p(2×2)-O/Ir(111) (0.25 ML, fcc hollow), surface Ir atom (bonded to 9 Ir, and to Cl of the adsorbate; 1.2 Å below the adsorbate-free surface's top heavy atom) beside intact adsorbed AlCl3, surface coverage 0.98 nm⁻²; PBEsol ΔSCF on r2SCAN+rVV10 geometries (remark: its lab check passed, but had no case like this); Ir 4f7/2 core-electron binding energy (CEBE) from E_F on a scale anchored to one measured line 60.46 eV; binding energy offset of the iridium 4f7/2 photoemission peak from the substrate's own peak -0.35 eV
pristine IrO2(110), surface Ir atom (bonded to 5 O; 1.3 Å below the surface's top heavy atom; one of 6 alike); PBEsol ΔSCF on r2SCAN+rVV10 geometries (remark: its lab check passed, but had no case like this; the thin slab distorts; its calibration, in a metal, may not carry over); Ir 4f7/2 core-electron binding energy (CEBE) from E_F on a scale anchored to one measured line 61.24 eV